First-principles data

r²SCAN+SOC run on (11-20) Mg4PtSi2 surface (space group R-3m), thickness t = 4.4 Å finished: mean density of states in a window of roughly ±0.2 eV centred on E_F = 0.415 states/eV per atom
PBEsol run on (11-20) Er2O2Se surface (space group P-3m1), thickness t = 3.7 Å finished: mean nearest-neighbor separation = 2.246 Å, vertical distance between the film's topmost and bottommost nuclei = 2.236 Å, minimum interatomic distance = 2.082 Å
PBEsol run on (010) HfAu5 surface (space group Cmmm), thickness t = 6.0 Å finished: work function = 5.08 eV
r2SCAN run on Cd2Hg3STe4 (space group Cm), neutral Te vacancy (site 4 of 4), 30-atom supercell finished: average outward displacement of the defect's nearest neighbors = -0.229 Å, maximum host-atom displacement = 2.802 Å
SG4 run on Rh2CuSi (space group Fm-3m), Ru incorporated on the Rh sublattice, 1/16 substitution finished: mean density of states in a window of roughly ±0.4 eV centred on E_F = 0.553 states/eV per atom
r2SCAN run on (110) K2NiF6 surface (space group Fm-3m), thickness t = 5.7 Å finished: ionisation energy = 8.54 eV
rMS-RPBEl run on ZnAl3 (space group C2/m), In incorporated on the Zn sublattice, 1/9 substitution finished: mean density of states in a window of roughly ±0.4 eV centred on E_F = 0.363 states/eV per atom
PET-OMAD-S (machine-learned potential) run on Ga3Al3NAs5 (space group Pm), neutral Ga vacancy (site 3 of 3), 24-site supercell, all Δμ = 0 relative to the elemental phases finished: defect formation enthalpy ΔH_f = 2.91 eV
WC run on TiMnSb (space group P4/nmm) finished: wavenumber of the lowest-lying optical phonon at the Brillouin zone centre (negative if imaginary) = 101.6 1/cm
PET-OMat-S (machine-learned potential) run on V (space group Im-3m), Mg substituting for V, 1 in 32 finished: substitution energy = 1.60 eV
HSE06 run on (010) KCl2 surface (space group C2/m), thickness t = 8.6 Å finished: surface energy per unit area = 0.26 J m-2
r2SCAN run on GdSI, Bi incorporated on the S sublattice in a sheet, 1/12 substitution finished: maximum atom-resolved spin moment = 7.029 Bohr magnetons
DD-PBE0 run on Cd3Zn2SSe4 (space group Cm), neutral Se self-interstitial, 30-atom supercell finished: calculated maximum bandgap in the neighbourhood of the Fermi energy = 1.320 eV, calculated E_LUMO − E_HOMO = 1.320 eV
PBEsol run on (110) Nb5Mo4Co surface (space group P4/mmm), thickness t = 9.0 Å finished: work function = 4.55 eV
WC run on La2FeAlO6 (space group I4/m), neutral La vacancy, 40-atom supercell (remark: not the ground state) finished: net spin magnetisation per cell = 17 Bohr magnetons, maximum atom-resolved spin moment = 3.440 Bohr magnetons
PBEsol+DMFT run on Rb2VCl4Br2 (space group I4/mmm) finished: maximum long-time d-shell magnetic moment in the paramagnetic phase = 1.079 Bohr magnetons, max. d-shell μ_inst = 1.687 Bohr magnetons